First-principles data

r²SCAN on HSE06 geometries gives Hf replacing Al in theta-alumina (charge 0, spin 1/2, on the Al site with 6 O at a mean 1.93 Å, about Cs symmetry, nucleus: Al with 4 O at 1.76 to 1.79 Å, 3.0 Å from the atom with the most spin, mean of 2 alike) (remark: the sign means little, as η is near 1) a ²⁷Al quadrupolar coupling constant of -4.76 MHz.
PBEsol on HSE06 geometries gives a Sc–Mg defect pair (Sc_Al–Mg_Al) in aluminum nitride (charge 0, spin 1/2, about Cs symmetry, nucleus: Al with 4 N at 1.87 to 1.91 Å, 1.91 Å from the atom with the most spin, mean of 2 alike) a ²⁷Al quadrupolar coupling constant of 4.59 MHz and a spin-up minus spin-down electron count in the atom's Voronoi cell of 0.000 electrons.